First-principles data

HfZr₃ in Imm2, #44
functional: r2SCAN meta-GGA
reflectivity (450 nm): 60 %
reflectivity (550 nm): 64 %
reflectivity (633 nm): 62 %
reflectivity (650 nm): 61 %

Rb₃Cd₂Cl₂F₅ in I4/mmm, #139
functional: r2SCAN shifted to the HSE06 gap
optical absorption edge at 1 μm⁻¹ (direct transitions only): 5.84 eV
theoretical absorption onset energy minus bandgap: 0.59 eV
optical absorption edge at 10 μm⁻¹ (direct transitions only): 6.95 eV
optical absorption coefficient for vertical transitions at a wavelength of 589 nm: 0.00 per μm
ideal solar cell efficiency for a 0.5 μm thick absorber with direct absorption only: 0.0 %